Simulation summary

DFT (PBEsol) gives Li3LuBi2 (P-3m1) an E_form of -0.65 eV/atom.